Compound	Case	Functional	Remark	Result
Mg_3/F-TiN(111) (full F layer on the next N sites)	most stable structure located, not reacted with the substrate	r2SCAN+rVV10	this method missed its lab check; an idealized termination	energy gain per atom on clustering of isolated adatoms (positive if clustering is favorable) 0.50 eV; E_(N−1) + E_1 − E_N (adsorbed clusters and isolated adatom) 0.87 eV; formation energy per atom with respect to bulk metal 1.19 eV; binding energy per atom relative to free atoms (positive = bound) 0.63 eV
a 3-atom Co cluster on β-Si3N4(10-10) with 4.5 NH2 and 4.5 NH per nm²	lowest form found, unreacted with the surface	rev-vdW-DF2	the same calculation in r2SCAN+rVV10 missed its lab check; may include a change of the surface itself; an atom lies within the surface; the flat form isn't level	energy gain per atom on clustering of isolated adatoms (positive if clustering is favorable) 1.48 eV; E_(N−1) + E_1 − E_N (adsorbed clusters and isolated adatom) 2.28 eV; formation energy per atom with respect to bulk metal 2.52 eV; binding energy per atom relative to free atoms (positive = bound) 2.65 eV
a 3-atom Ti cluster on bare GaN(10-10)	lowest form found, unreacted with the surface	r2SCAN+rVV10	this method missed its lab check; the intact adatom is only metastable; rests on an intact structure that is metastable against reacting with the surface	energy gain per atom on clustering of isolated adatoms (positive if clustering is favorable) 0.10 eV; E_(N−1) + E_1 − E_N (adsorbed clusters and isolated adatom) -0.03 eV
Sb_4 cluster on the clean W-terminated WC(0001) surface	most stable structure located, not reacted with the substrate	RPBE	the same calculation in r2SCAN+rVV10 missed its lab check; a larger cell may hold a lower, longer shape	energy gain per atom on clustering of isolated adatoms (positive if clustering is favorable) 0.05 eV; E_(N−1) + E_1 − E_N (adsorbed clusters and isolated adatom) 0.04 eV; binding energy per atom relative to free atoms (positive = bound) 3.90 eV; energy to split into supported clusters of 2 and 2 atoms 0.31 eV
supported Au_3 cluster on bare RuAl(110)	most stable structure located, not reacted with the substrate	PBEsol	the same calculation in r2SCAN+rVV10 missed its lab check	energy gain per atom on clustering of isolated adatoms (positive if clustering is favorable) 0.16 eV; E_(N−1) + E_1 − E_N (adsorbed clusters and isolated adatom) 0.26 eV; formation energy per atom with respect to bulk metal -0.04 eV; binding energy per atom relative to free atoms (positive = bound) 3.78 eV
a 3-atom W cluster on bare InP(110)	lowest form found, including any reaction with the surface	PBEsol	the same calculation in r2SCAN+rVV10 missed its lab check; an atom lies within the surface; may include a change of the surface itself; the lowest form lies wholly beneath the top layer; it reacts with the surface, and a lower structure may well be missing	energy gain per atom on clustering of isolated adatoms (positive if clustering is favorable) 0.91 eV
a 4-atom Ni cluster on bare Si(100), with buckled dimers (p(2×2))	lowest form found, unreacted with the surface	HSE06+D3(BJ)//r2SCAN+rVV10	the same calculation in r2SCAN+rVV10 missed its lab check; may include a change of the surface itself; an atom lies within the surface; the lowest form lies wholly beneath the top layer; rests on an intact structure that is metastable against reacting with the surface; the flat form may be barely stable, or a saddle; the flat form isn't level	energy gain per atom on clustering of isolated adatoms (positive if clustering is favorable) -0.34 eV
2-atom tantalum cluster supported on clean CoSi2(111) with Si-Co-Si trilayer termination	most stable structure located, not reacted with the substrate	r2SCAN+rVV10	this method missed its lab check	energy gain per atom on clustering of isolated adatoms (positive if clustering is favorable) -1.28 eV; E_(N−1) + E_1 − E_N (adsorbed clusters and isolated adatom) -2.56 eV; formation energy per atom with respect to bulk metal 0.93 eV; binding energy per atom relative to free atoms (positive = bound) 7.38 eV
a 6-atom Ti cluster on Pt(111)	lowest form found, unreacted with the surface	r2SCAN+rVV10	this method missed its lab check; a larger cell may hold a lower, longer shape; rests on an intact structure that is metastable against reacting with the surface; the program warned about an electronic state	energy gain per atom on clustering of isolated adatoms (positive if clustering is favorable) -0.81 eV; E_(N−1) + E_1 − E_N (adsorbed clusters and isolated adatom) -0.53 eV; formation energy per atom with respect to bulk metal -0.97 eV; binding energy per atom relative to free atoms (positive = bound) 5.84 eV; energy to split into supported clusters of 3 and 3 atoms -1.01 eV
Mg_2 on bare wz-ZnO(10-10)	most stable structure located, not reacted with the substrate	r2SCAN+rVV10	this method missed its lab check; rests on an intact structure that is metastable against reacting with the surface	energy gain per atom on clustering of isolated adatoms (positive if clustering is favorable) 0.09 eV; E_(N−1) + E_1 − E_N (adsorbed clusters and isolated adatom) 0.18 eV; formation energy per atom with respect to bulk metal -0.31 eV; binding energy per atom relative to free atoms (positive = bound) 2.13 eV
supported In_5 cluster on bare TiC(100)	most stable structure located, not reacted with the substrate	r2SCAN+rVV10	this method missed its lab check; a larger cell may hold a lower, longer shape	energy gain per atom on clustering of isolated adatoms (positive if clustering is favorable) 0.41 eV; E_(N−1) + E_1 − E_N (adsorbed clusters and isolated adatom) 0.60 eV; binding energy per atom relative to free atoms (positive = bound) 2.71 eV; energy to split into supported clusters of 3 and 2 atoms 1.38 eV
5-atom Re cluster on θ-TaN(0001) with a full layer of NH in the sites of the next N	most stable structure located, not reacted with the substrate	r2SCAN+rVV10	this method missed its lab check; rests on an intact structure that is metastable against reacting with the surface; the program warned about an electronic state; the slab's magnetism may be an artefact; an idealized termination	energy gain per atom on clustering of isolated adatoms (positive if clustering is favorable) 1.34 eV; E_(N−1) + E_1 − E_N (adsorbed clusters and isolated adatom) 2.08 eV; formation energy per atom with respect to bulk metal 3.36 eV; binding energy per atom relative to free atoms (positive = bound) 4.60 eV; energy to split into supported clusters of 3 and 2 atoms 1.47 eV
adsorbed Fe cluster of size n = 6 on an isolated MoS2 monolayer with a 1/16 fraction of S vacancies in its top S plane	most stable structure located, not reacted with the substrate	HSE06+D3(BJ)//r2SCAN+rVV10	the same calculation in r2SCAN+rVV10 missed its lab check; each separated part has a vacancy of its own; the program warned about an electronic state	energy gain per atom on clustering of isolated adatoms (positive if clustering is favorable) -1.03 eV
4-atom antimony cluster on the (111) surface of silver	most stable structure located, not reacted with the substrate	r2SCAN+rVV10	this method missed its lab check	energy gain per atom on clustering of isolated adatoms (positive if clustering is favorable) 0.44 eV; E_(N−1) + E_1 − E_N (adsorbed clusters and isolated adatom) 0.50 eV; binding energy per atom relative to free atoms (positive = bound) 3.13 eV; energy to split into supported clusters of 2 and 2 atoms 0.82 eV
a 4-atom Zn cluster on hydroxylated α-Al2O3(0001), with 15.3 bridging OH per nm²	lowest form found, unreacted with the surface	rev-vdW-DF2	the same calculation in r2SCAN+rVV10 missed its lab check	energy gain per atom on clustering of isolated adatoms (positive if clustering is favorable) 0.14 eV; E_(N−1) + E_1 − E_N (adsorbed clusters and isolated adatom) 0.40 eV; formation energy per atom with respect to bulk metal 0.79 eV; binding energy per atom relative to free atoms (positive = bound) 0.32 eV
a 2-atom Nb cluster on monolayer MoSe2	lowest form found, unreacted with the surface	HSE06+D3(BJ)//r2SCAN+rVV10	the same calculation in r2SCAN+rVV10 missed its lab check; rests on an intact structure that is metastable against reacting with the surface	energy gain per atom on clustering of isolated adatoms (positive if clustering is favorable) 0.60 eV; E_(N−1) + E_1 − E_N (adsorbed clusters and isolated adatom) 1.20 eV; binding energy per atom relative to free atoms (positive = bound) 3.04 eV
2-atom Mo cluster on the hydroxylated m-HfO2 (-111) surface, with terminal and bridging OH coverages of 2.3 and 2.3 nm⁻²	most stable structure located, not reacted with the substrate	HSE06+D3(BJ)//r2SCAN+rVV10	the same calculation in r2SCAN+rVV10 missed its lab check; the intact adatom is only metastable	energy gain per atom on clustering of isolated adatoms (positive if clustering is favorable) 1.10 eV; E_(N−1) + E_1 − E_N (adsorbed clusters and isolated adatom) 2.20 eV
supported Pt_6 cluster on bare RuO2(110)	most stable structure located, not reacted with the substrate	PBEsol	the same calculation in r2SCAN+rVV10 missed its lab check; the slab's magnetism may be an artefact	energy gain per atom on clustering of isolated adatoms (positive if clustering is favorable) 1.50 eV; E_(N−1) + E_1 − E_N (adsorbed clusters and isolated adatom) 1.61 eV; formation energy per atom with respect to bulk metal 1.24 eV; energy to split into supported clusters of 4 and 2 atoms 2.24 eV; energy to split into supported clusters of 3 and 3 atoms 2.96 eV
6-atom silver cluster on the (111) surface of rhodium	most stable structure located, not reacted with the substrate	PBEsol	the same calculation in r2SCAN+rVV10 missed its lab check	energy gain per atom on clustering of isolated adatoms (positive if clustering is favorable) 0.27 eV; E_(N−1) + E_1 − E_N (adsorbed clusters and isolated adatom) 0.41 eV; formation energy per atom with respect to bulk metal 0.02 eV; binding energy per atom relative to free atoms (positive = bound) 3.06 eV; energy to split into supported clusters of 4 and 2 atoms 0.62 eV; energy to split into supported clusters of 3 and 3 atoms 0.58 eV
supported Sb_6 cluster on bare TaC(100)	most stable structure located, not reacted with the substrate	PBEsol	the same calculation in r2SCAN+rVV10 missed its lab check	energy gain per atom on clustering of isolated adatoms (positive if clustering is favorable) -0.27 eV; E_(N−1) + E_1 − E_N (adsorbed clusters and isolated adatom) -0.21 eV; binding energy per atom relative to free atoms (positive = bound) 3.33 eV; energy to split into supported clusters of 3 and 3 atoms -0.29 eV
Re_2/β-Mo2N(001) (bare surface)	most stable structure located, not reacted with the substrate	PBEsol	the same calculation in r2SCAN+rVV10 missed its lab check; rests on an intact structure that is metastable against reacting with the surface	energy gain per atom on clustering of isolated adatoms (positive if clustering is favorable) 0.27 eV; E_(N−1) + E_1 − E_N (adsorbed clusters and isolated adatom) 0.55 eV; formation energy per atom with respect to bulk metal 2.48 eV; binding energy per atom relative to free atoms (positive = bound) 6.30 eV
Re_5 adsorbed on TMS-functionalized α-cristobalite SiO2(101) (2.4 O-TMS and 2.4 OH groups per nm²)	most stable structure located, not reacted with the substrate	r2SCAN+rVV10	this method missed its lab check; an atom lies within the surface; may include a change of the surface itself; rests on an intact structure that is metastable against reacting with the surface	energy gain per atom on clustering of isolated adatoms (positive if clustering is favorable) 3.45 eV; E_(N−1) + E_1 − E_N (adsorbed clusters and isolated adatom) 4.60 eV
a 6-atom Mg cluster on bare tetragonal W2N(001), of the β-Mo2N type	lowest form found, unreacted with the surface	RPBE	the same calculation in r2SCAN+rVV10 missed its lab check; a larger cell may hold a lower, longer shape; the surface is metastable, as it has a lower form	energy gain per atom on clustering of isolated adatoms (positive if clustering is favorable) 0.30 eV; E_(N−1) + E_1 − E_N (adsorbed clusters and isolated adatom) 0.29 eV; formation energy per atom with respect to bulk metal -0.40 eV; binding energy per atom relative to free atoms (positive = bound) 1.74 eV; energy to split into supported clusters of 4 and 2 atoms 0.34 eV; energy to split into supported clusters of 3 and 3 atoms 0.53 eV
Co_6/TiO2(110) (rutile, clean surface)	most stable structure located, not reacted with the substrate	HSE06+D3(BJ)//r2SCAN+rVV10	the same calculation in r2SCAN+rVV10 missed its lab check; an atom lies within the surface; includes the cost of raising sunken adatoms to the surface; another search's cluster is lower in this method; the program warned about an electronic state; depends on the slab's thickness	energy gain per atom on clustering of isolated adatoms (positive if clustering is favorable) 0.37 eV